r2SCAN predicts that a-ZrO2 with a Zr3Ti overlayer (remark: a learned potential made the glass; this method failed a lab check: effective work function on HfO₂) has an effective work function (EWF) of 3.72 eV.
r2SCAN predicts that a-Al2O3 with a Hf3Al overlayer (remark: a learned potential made the glass; this method failed a lab check: effective work function on HfO₂) has an effective work function (EWF) of 3.65 eV.
r2SCAN gives a-ZrO2 with an IrV overlayer (remark: a learned potential made the glass; this method failed a lab check: effective work function on HfO₂) an effective work function (EWF) of 4.32 eV.
r2SCAN predicts that a-SiO2 with a Ru3Hf overlayer (remark: a learned potential made the glass) has an effective work function (EWF) of 4.29 eV, a work function of the metal surface exposed by separating the interface of 4.08 eV and a work of separation W_sep without relaxation of 1.68 J m⁻².
r2SCAN predicts that a-SiO2 with a Nb3Ni overlayer (remark: a learned potential made the glass) has an effective work function (EWF) of 3.98 eV, a work function of the metal surface exposed by separating the interface of 4.06 eV and a work of separation W_sep without relaxation of 1.69 J m⁻².
r2SCAN gives a-HfO2 with a Cr3Ir overlayer (remark: a learned potential made the glass; this method failed a lab check: effective work function on HfO₂) an effective work function (EWF) of 4.08 eV.
r2SCAN predicts that a-SiO2 with a FeHf overlayer (remark: a learned potential made the glass) has an effective work function (EWF) of 3.60 eV, a work function of the metal surface exposed by separating the interface of 3.36 eV and a work of separation W_sep without relaxation of 2.62 J m⁻².
r2SCAN gives a-Al2O3 with a BiPt overlayer (remark: a learned potential made the glass; this method failed a lab check: effective work function on HfO₂) an effective work function (EWF) of 4.15 eV.